Calculated properties

crystal, space group, method, result
Co2Ga2Se2S3, C2, r2SCAN meta-GGA, net moment 0.00 μB/atom
KAs4O6(N3), P6/mmm, r²SCAN+rVV10, net moment 0.00 μB/atom
SrZnAs2, Pnma, r2SCAN meta-GGA, density 5.43 g/cm³; energy above competing phases 23 meV/atom; cohesive energy 3.09 eV/atom; states at Fermi level 0.059 per eV per atom
CoFe2SiO6, R3, r²SCAN+U, net moment 0.70 μB/atom